r²SCAN on HSE06 geometries predicts that C on the B site complexed with C on the N site in h-boron nitride (at the measured lattice, charge -1, spin 1/2, about C2v symmetry, nucleus: B with 3 N at 1.42 to 1.45 Å, 4.35 Å from the atom with the most spin, mean of 2 alike) (remark: in a test radical the isotropic part was over 25% off the all-electron value) has an isotropic ¹¹B hyperfine coupling a of 2.36 MHz and an axial ¹¹B hyperfine coupling b (A∥ = a + 2b) of 1.24 MHz.